Calculated properties

compound & symmetry & case & method & result \\
\hline
yttrium lutetium tantalum oxide YLuTa$_{2}$O$_{8}$ & I$\bar{4}$, tetragonal & - & TASK & strong-absorption onset (α = 10 μm⁻¹) 5.879 eV; reflectance R at λ = 589 nm 11.54 %; refractive index at 589 nm 2.029; k (589 nm) 0.000; refractive index at 193 nm 2.815; k (193 nm) 0.804 \\
CsKAs2F8 & C2 & - & DFT-HSE06 & strong-absorption onset (α = 10 μm⁻¹) 6.513 eV; reflectance R at λ = 589 nm 3.983 %; refractive index at 589 nm 1.499; k (589 nm) 0.000; refractive index at 193 nm 1.846; k (193 nm) 0.093 \\
Ba$_{3}$SiS$_{5}$ & P$\bar{4}$3m, cubic & - & DFT-r2SCAN & strong-absorption onset (α = 10 μm⁻¹) 3.754 eV; reflectance R at λ = 589 nm 14.53 %; refractive index at 589 nm 2.232; k (589 nm) 0.000; refractive index at 193 nm 2.344; k (193 nm) 1.687 \\
Au$_{2}$KAsSe$_{4}$ & I222, orthorhombic & - & TASK & strong-absorption onset (α = 10 μm⁻¹) 2.247 eV; reflectance R at λ = 589 nm 23.65 %; refractive index at 589 nm 2.845; k (589 nm) 0.349; refractive index at 193 nm 2.027; k (193 nm) 1.151 \\
Sn$_{2}$Al$_{2}$AgLiSe$_{8}$ & Imm2, orthorhombic & - & DFT-r2SCAN & strong-absorption onset (α = 10 μm⁻¹) 2.585 eV; reflectance R at λ = 589 nm 25.40 %; refractive index at 589 nm 2.990; k (589 nm) 0.333; refractive index at 193 nm 1.936; k (193 nm) 2.291 \\
yttrium bismuth molybdenum nitride Y$_{3}$BiMo$_{4}$N$_{12}$ & C2, monoclinic & - & DFT-HSE06 & strong-absorption onset (α = 10 μm⁻¹) 2.594 eV; reflectance R at λ = 589 nm 27.75 %; refractive index at 589 nm 3.227; k (589 nm) 0.000; refractive index at 193 nm 2.292; k (193 nm) 1.729 \\
ZnMg$_{2}$BN$_{3}$ & I4/mmm, tetragonal & - & DFT-r2SCAN & strong-absorption onset (α = 10 μm⁻¹) 3.750 eV; reflectance R at λ = 589 nm 16.40 %; refractive index at 589 nm 2.356; k (589 nm) 0.102; refractive index at 193 nm 2.148; k (193 nm) 0.906 \\
Pb$_{4}$Ca$_{2}$Te$_{2}$Se$_{3}$S & Pmmm, orthorhombic & - & N12-SX & strong-absorption onset (α = 10 μm⁻¹) 2.041 eV; reflectance R at λ = 589 nm 40.44 %; refractive index at 589 nm 4.414; k (589 nm) 0.575; refractive index at 193 nm 1.041; k (193 nm) 2.069 \\
MgSbSe$_{3}$ & R$\bar{3}$, rhombohedral & - & SCAN+rVV10 & strong-absorption onset (α = 10 μm⁻¹) 1.758 eV; reflectance R at λ = 589 nm 35.46 %; refractive index at 589 nm 3.561; k (589 nm) 1.125; refractive index at 193 nm 2.008; k (193 nm) 1.905 \\
SnPtS2Se2 & C2/m & - & mTASK & strong-absorption onset (α = 10 μm⁻¹) 2.107 eV; reflectance R at λ = 589 nm 34.66 %; refractive index at 589 nm 3.803; k (589 nm) 0.463; refractive index at 193 nm 2.187; k (193 nm) 1.512 \\
Al$_{4}$CdAs$_{4}$S & Cm, monoclinic & - & DFT-HSE06 & strong-absorption onset (α = 10 μm⁻¹) 3.546 eV; reflectance R at λ = 589 nm 24.42 %; refractive index at 589 nm 2.954; k (589 nm) 0.000; refractive index at 193 nm 1.864; k (193 nm) 2.611 \\
ordered Ga$_{0.25}$Al$_{0.75}$P & Pmm2, orthorhombic & neutral Al on the Ga site, 32-atom supercell under -0.75% (100) biaxial strain ({110} of the parent cubic lattice) & DFT-r2SCAN & strong-absorption onset (α = 10 μm⁻¹) 3.704 eV; reflectance R at λ = 589 nm 25.73 %; refractive index at 589 nm 3.059; k (589 nm) 0.002; refractive index at 193 nm 1.697; k (193 nm) 3.258 \\
RbICl$_{6}$ & R$\bar{3}$m, rhombohedral & - & DFT-HSE06 & strong-absorption onset (α = 10 μm⁻¹) 2.988 eV; reflectance R at λ = 589 nm 14.46 %; refractive index at 589 nm 2.227; k (589 nm) 0.000; refractive index at 193 nm 1.183; k (193 nm) 1.627 \\
CaH$_{4}$O$_{2}$Cl$_{2}$ & C2/m, monoclinic & - & DFT-HSE06 & strong-absorption onset (α = 10 μm⁻¹) 7.577 eV; reflectance R at λ = 589 nm 4.643 %; refractive index at 589 nm 1.549; k (589 nm) 0.000; refractive index at 193 nm 1.766; k (193 nm) 0.000 \\
Bi2OS2 & Cmc21 & - & GW (G0W0@r²SCAN) & strong-absorption onset (α = 10 μm⁻¹) 2.739 eV; reflectance R at λ = 589 nm 31.82 %; refractive index at 589 nm 3.588; k (589 nm) 0.000; refractive index at 193 nm 1.354; k (193 nm) 2.122 \\
cesium rubidium lithium antimonide CsRbLiSb & P2$_{1}$/m, monoclinic & - & DFT-PBEsol & strong-absorption onset (α = 10 μm⁻¹) 1.728 eV; reflectance R at λ = 589 nm 39.45 %; refractive index at 589 nm 3.735; k (589 nm) 1.502; refractive index at 193 nm 0.999; k (193 nm) 0.879 \\
NaSbS$_{2}$ & C2/m, monoclinic & - & CAM-B3LYP & strong-absorption onset (α = 10 μm⁻¹) 4.757 eV; reflectance R at λ = 589 nm 20.09 %; refractive index at 589 nm 2.625; k (589 nm) 0.000; refractive index at 193 nm 3.570; k (193 nm) 2.338 \\
AlGa$_{5}$N$_{5}$As & P3, trigonal & In atom occupying a Ga lattice site (site 3 of 3), doped with 20% indium & revTPSS & strong-absorption onset (α = 10 μm⁻¹) 3.026 eV; reflectance R at λ = 589 nm 24.73 %; refractive index at 589 nm 2.963; k (589 nm) 0.198; refractive index at 193 nm 2.326; k (193 nm) 1.869 \\
beryllium sulfide BeS & P4$_{2}$/mnm, tetragonal & - & B3PW91 & strong-absorption onset (α = 10 μm⁻¹) 6.813 eV; reflectance R at λ = 589 nm 14.01 %; refractive index at 589 nm 2.196; k (589 nm) 0.000; refractive index at 193 nm 3.048; k (193 nm) 0.051 \\
lead calcium zinc sulfide PbCaZnS$_{3}$ & Cmcm, orthorhombic & - & DFT-HSE06 & strong-absorption onset (α = 10 μm⁻¹) 3.564 eV; reflectance R at λ = 589 nm 21.19 %; refractive index at 589 nm 2.706; k (589 nm) 0.000; refractive index at 193 nm 1.718; k (193 nm) 2.248 \\
Zn$_{3}$Mg$_{3}$Hg$_{2}$Cd$_{2}$Se$_{10}$ & Pm, monoclinic & - & DFT-HSE06 & strong-absorption onset (α = 10 μm⁻¹) 3.049 eV; reflectance R at λ = 589 nm 23.48 %; refractive index at 589 nm 2.855; k (589 nm) 0.250; refractive index at 193 nm 2.548 \\
K3Na3Cd3SnPb2S12 & C2 & - & TPSSh & strong-absorption onset (α = 10 μm⁻¹) 2.688 eV; reflectance R at λ = 589 nm 18.07 %; refractive index at 589 nm 2.479; k (589 nm) 0.000; refractive index at 193 nm 2.102; k (193 nm) 1.313 \\
Au2CuAgS8 & P2 & - & LC-ωPBE & strong-absorption onset (α = 10 μm⁻¹) 5.878 eV; reflectance R at λ = 589 nm 19.15 %; refractive index at 589 nm 2.556; k (589 nm) 0.000; refractive index at 193 nm 4.105; k (193 nm) 2.252 \\
PtSnTeS$_{3}$ & P1, triclinic & - & rev-vdW-DF2 & strong-absorption onset (α = 10 μm⁻¹) 1.066 eV; reflectance R at λ = 589 nm 42.58 %; refractive index at 589 nm 4.005; k (589 nm) 1.688; refractive index at 193 nm 1.754; k (193 nm) 2.221 \\